DFT results

BiAs₃S₆ (space group P2₁/m, No. 11), (101̄)-oriented surface, As termination above S / r2SCAN+rVV10 / surface energy 0.23 J/m2